Calculated properties

At the transition-state theory on r²SCAN+rVV10 level, Co_1 on Re(0001) (remark: this method missed its lab check on barriers) shows a single-path hopping rate in the most favorable direction at 25 °C of 1e+09 s⁻¹, a single-path hopping rate in the most favorable direction at 100 °C of 5.1e+09 s⁻¹, a single-path hopping rate in the most favorable direction at 250 °C of 3.2e+10 s⁻¹ and a single-path hopping rate in the most favorable direction at 400 °C of 8.7e+10 s⁻¹.
At the transition-state theory on PBEsol with r²SCAN+rVV10's prefactor level, a single Ti adatom on Mo(110) under 3% of biaxial compression (remark: not checked against measurements) shows a single-path hopping rate in the most favorable direction at 25 °C of 4.3e+07 s⁻¹, a single-path hopping rate in the most favorable direction at 100 °C of 4.1e+08 s⁻¹, a single-path hopping rate in the most favorable direction at 250 °C of 5.4e+09 s⁻¹ and a single-path hopping rate in the most favorable direction at 400 °C of 2.3e+10 s⁻¹.
According to transition-state theory on r²SCAN+rVV10, Zr_1 on Os(0001) (remark: this method missed its lab check on barriers) has a single-path hopping rate in the most favorable direction at 25 °C of 130000 s⁻¹, a single-path hopping rate in the most favorable direction at 100 °C of 3.9e+06 s⁻¹, a single-path hopping rate in the most favorable direction at 250 °C of 1.8e+08 s⁻¹ and a single-path hopping rate in the most favorable direction at 400 °C of 1.5e+09 s⁻¹.
At the transition-state theory on RPBE with r²SCAN+rVV10's prefactor level, Ga_1 on Cu(111) (remark: the same calculation in r2SCAN+rVV10 missed its lab check on barriers; only a scale, as the barrier is under 3 kT) shows a single-path hopping rate in the most favorable direction at 25 °C of 3.2e+11 s⁻¹, a single-path hopping rate in the most favorable direction at 100 °C of 4.4e+11 s⁻¹, a single-path hopping rate in the most favorable direction at 250 °C of 6.1e+11 s⁻¹ and a single-path hopping rate in the most favorable direction at 400 °C of 7.4e+11 s⁻¹.
According to transition-state theory on RPBE with r²SCAN+rVV10's prefactor, a single Mg adatom on Au(100) (remark: the same calculation in r2SCAN+rVV10 missed its lab check on barriers) has a single-path hopping rate in the most favorable direction at 25 °C of 110 s⁻¹, a single-path hopping rate in the most favorable direction at 100 °C of 16000 s⁻¹, a single-path hopping rate in the most favorable direction at 250 °C of 4.5e+06 s⁻¹ and a single-path hopping rate in the most favorable direction at 400 °C of 1e+08 s⁻¹.
At the transition-state theory on RPBE level, a lone ruthenium atom on iridium (111) carrying 25% of a monolayer of carbon (remark: not checked against measurements; the added element's arrangement is assumed; the prefactor is assumed, and may be tenfold off) shows a single-path hopping rate in the most favorable direction at 25 °C of 4.9e-12 s⁻¹, a single-path hopping rate in the most favorable direction at 100 °C of 4.3e-07 s⁻¹, a single-path hopping rate in the most favorable direction at 250 °C of 0.20 s⁻¹ and a single-path hopping rate in the most favorable direction at 400 °C of 300 s⁻¹.
At the transition-state theory on HSE06//r²SCAN+rVV10 with r²SCAN+rVV10's prefactor level, an O adatom on bare InAs(110) (remark: the same calculation in r2SCAN+rVV10 missed its lab check on barriers; the saddle lies beneath the surface; the prefactor is assumed, and may be tenfold off) shows a single-path hopping rate in the most favorable direction at 25 °C of 4.9e-21 s⁻¹, a single-path hopping rate in the most favorable direction at 100 °C of 2.3e-14 s⁻¹, a single-path hopping rate in the most favorable direction at 250 °C of 9.4e-07 s⁻¹ and a single-path hopping rate in the most favorable direction at 400 °C of 0.016 s⁻¹.
At the transition-state theory on r²SCAN+rVV10 with rev-vdW-DF2's prefactor level, an adsorbed Ti monomer on the clean (001) surface of beta-Mo2N (remark: this method missed its lab check on barriers; the slab's magnetism may be an artefact) shows a single-path hopping rate in the most favorable direction at 25 °C of 26 s⁻¹, a single-path hopping rate in the most favorable direction at 100 °C of 4700 s⁻¹, a single-path hopping rate in the most favorable direction at 250 °C of 1.7e+06 s⁻¹ and a single-path hopping rate in the most favorable direction at 400 °C of 4.5e+07 s⁻¹.
At the transition-state theory on HSE06//r²SCAN+rVV10 level, a Mg adatom on bare GaN(10-10) (remark: the same calculation in r2SCAN+rVV10 missed its lab check on barriers; the adatom is metastable, as it's lower once it enters or rearranges the surface; the prefactor is assumed, and may be tenfold off) shows a single-path hopping rate in the most favorable direction at 25 °C of 1.3e+06 s⁻¹, a single-path hopping rate in the most favorable direction at 100 °C of 3.5e+07 s⁻¹, a single-path hopping rate in the most favorable direction at 250 °C of 1.7e+09 s⁻¹ and a single-path hopping rate in the most favorable direction at 400 °C of 1.5e+10 s⁻¹.
According to transition-state theory on r²SCAN+rVV10, Ge_1 on Ti(0001) (remark: this method missed its lab check on barriers; the prefactor is assumed, and may be tenfold off; only a scale, as the barrier is under 3 kT) has a single-path hopping rate in the most favorable direction at 25 °C of 4.1e+11 s⁻¹, a single-path hopping rate in the most favorable direction at 100 °C of 8.8e+11 s⁻¹, a single-path hopping rate in the most favorable direction at 250 °C of 2.3e+12 s⁻¹ and a single-path hopping rate in the most favorable direction at 400 °C of 4.2e+12 s⁻¹.
At the transition-state theory on r²SCAN+rVV10 level, an isolated Fe adatom on a 1T-ZrS2 monolayer (remark: this method missed its lab check on barriers; may depend on the cell and k-mesh; assumes that the spin changes freely along the path) shows a single-path hopping rate in the most favorable direction at 25 °C of 7.8e-08 s⁻¹, a single-path hopping rate in the most favorable direction at 100 °C of 0.00077 s⁻¹, a single-path hopping rate in the most favorable direction at 250 °C of 28 s⁻¹ and a single-path hopping rate in the most favorable direction at 400 °C of 9200 s⁻¹.
According to transition-state theory on rev-vdW-DF2 with r²SCAN+rVV10's prefactor, a single Sb adatom on bare WC(0001), ending in W (remark: the same calculation in r2SCAN+rVV10 missed its lab check on barriers) has a single-path hopping rate in the most favorable direction at 25 °C of 33000 s⁻¹, a single-path hopping rate in the most favorable direction at 100 °C of 1.2e+06 s⁻¹, a single-path hopping rate in the most favorable direction at 250 °C of 6.6e+07 s⁻¹ and a single-path hopping rate in the most favorable direction at 400 °C of 6.2e+08 s⁻¹.
At the transition-state theory on PBEsol with r²SCAN+rVV10's prefactor level, one Ni atom adsorbed on the Ru(0001) slab with an applied equibiaxial tensile strain of 3% (remark: not checked against measurements) shows a single-path hopping rate in the most favorable direction at 25 °C of 500000 s⁻¹, a single-path hopping rate in the most favorable direction at 100 °C of 1.2e+07 s⁻¹, a single-path hopping rate in the most favorable direction at 250 °C of 4.6e+08 s⁻¹ and a single-path hopping rate in the most favorable direction at 400 °C of 3.5e+09 s⁻¹.
According to transition-state theory on HSE06//r²SCAN+rVV10 with r²SCAN+rVV10's prefactor, one Ta atom adsorbed on clean p(2×2)-reconstructed Ge(100) with asymmetric dimers (remark: the same calculation in r2SCAN+rVV10 missed its lab check on barriers; it lies within the top layers, so is no ordinary adatom; the program warned about an electronic state; assumes that the spin changes freely along the path) has a single-path hopping rate in the most favorable direction at 25 °C of 6.2e-25 s⁻¹, a single-path hopping rate in the most favorable direction at 100 °C of 1.7e-17 s⁻¹, a single-path hopping rate in the most favorable direction at 250 °C of 5e-09 s⁻¹ and a single-path hopping rate in the most favorable direction at 400 °C of 0.00025 s⁻¹.
At the transition-state theory on HSE06//r²SCAN+rVV10 with r²SCAN+rVV10's prefactor level, an isolated Bi adatom on single-layer MoTe2 (remark: the same calculation in r2SCAN+rVV10 missed its lab check on barriers; only a scale, as the barrier is under 3 kT) shows a single-path hopping rate in the most favorable direction at 25 °C of 2.2e+11 s⁻¹, a single-path hopping rate in the most favorable direction at 100 °C of 2.7e+11 s⁻¹, a single-path hopping rate in the most favorable direction at 250 °C of 3.5e+11 s⁻¹ and a single-path hopping rate in the most favorable direction at 400 °C of 4e+11 s⁻¹.
At the transition-state theory on HSE06//r²SCAN+rVV10 with r²SCAN+rVV10's prefactor level, Ti₁ on 3% biaxially strained (tensile) monolayer WSe2 (remark: the same calculation in r2SCAN+rVV10 missed its lab check on barriers) shows a single-path hopping rate in the most favorable direction at 25 °C of 1e+06 s⁻¹, a single-path hopping rate in the most favorable direction at 100 °C of 2.7e+07 s⁻¹, a single-path hopping rate in the most favorable direction at 250 °C of 1.1e+09 s⁻¹ and a single-path hopping rate in the most favorable direction at 400 °C of 8.7e+09 s⁻¹.